Simulation summary

When Sn on Ga's site with added F near the interface of amorphous SiO2 on amorphous InGaZnO4 (model 2) (6.3 Å into the amorphous InGaZnO4 from interface 1) is calculated with HSE06 (remark: one site in one model; includes a wider rearrangement of the stack; not checked against measurements), the ΔE of the passivation reaction with F2 molecules as reference, E_F = midgap of a-InGaZnO4 (ΔE < 0 exothermic) is -1.98 eV and the passivation reaction energy with HF as source and 1/2 H2 as by-product, E_F at mid-gap of amorphous InGaZnO4 (negative if exothermic) is 0.92 eV.